DFT results

DFT (r2SCAN) run on tetragonal IrSrBN (space group No. 129), P incorporated on the N sublattice, sublattice concentration 1/8 finished: D(E) averaged from about 0.4 eV below to about 0.4 eV above E_F = 0.466 states/eV per atom
SCAN run on orthorhombic SnIrZr (space group No. 62) (remark: doubtful: it includes the strain energy of another functional's geometry) finished: formation energy from the elements = -0.7 eV/atom
GAM run on γ-InSe, Ni incorporated on the In sublattice (site 2 of 2), sublattice concentration 1/14 finished: largest atomic spin magnetic moment = 0.681 Bohr magnetons
WC run on tetragonal Ag5HfMg4 (space group No. 123), (101) facet, d_slab = 9.4 Å (remark: doubtful: it includes the strain energy of another functional's geometry) finished: surface energy σ = 1.4 J/m²
r²SCAN+SOC run on cubic Sn2Pd3S2 (space group No. 199), Te incorporated on the S sublattice, sublattice concentration 1/8 (remark: doubtful: it includes the strain energy of another functional's geometry) finished: energy of substitution = 0.5 eV
rev-vdW-DF2 run on tetragonal SrBaTe2 (space group No. 123), (110) facet, d_slab = 10.2 Å finished: CBM depth below vacuum = 2.8 eV
OFR2 run on YCu4P2 (space group P42/mnm), (001) surface, 7.5 Å film (remark: doubtful: it includes the strain energy of another functional's geometry) finished: surface energy σ = 1.3 J/m²
DFT (PBEsol) run on triclinic V2Zr3HfN6 (space group No. 2), neutral N self-interstitial, 24-atom cell, chemical potentials of the pure elements (remark: doubtful: it relaxed to a cell whose proportions differ from the given one's by over 8%) finished: formation energy = 3.8 eV
BLYP run on Ti2Cr (space group I4/mmm), (101) surface, 14.5 Å film finished: vacuum work function = 3.2 eV
DD-PBE0 run on rhombohedral GaCuSi2O6 (space group No. 146) finished: computed occupied-unoccupied gap = 3.266 eV
r²SCAN+SOC run on tetragonal RhWNb6 (space group No. 139), (100) facet, d_slab = 6.8 Å finished: vacuum work function = 4.4 eV
DFT (r2SCAN) run on hexagonal Al4PbV7C4 (space group No. 187), middle impurity pair finished: D(E) averaged from about 0.4 eV below to about 0.4 eV above E_F = 0.587 states/eV per atom
r²SCAN+rVV10 run on rhombohedral Zn3Cd4Se2Te5 (space group No. 160), neutral missing Cd atom (next to 4 Te), simulation box of 42 atoms finished: computed largest energy gap near the Fermi level = 0.580 eV, computed occupied-unoccupied gap = 0.000 eV
r²SCAN+rVV10 run on PbZrO3 (space group Pbam) finished: formation energy from the elements = -2.8 eV/atom
DFT (r2SCAN) run on cubic BNbO4 (space group No. 216) finished: computed largest energy gap near the Fermi level = 4.960 eV, computed occupied-unoccupied gap = 4.960 eV
DFT (PBEsol) run on trigonal AgSbTe2 (space group No. 164), neutral Te on the Ag site (site 1 of 2), simulation box of 36 atoms finished: D(E) averaged from about 0.4 eV below to about 0.4 eV above E_F = 0.473 states/eV per atom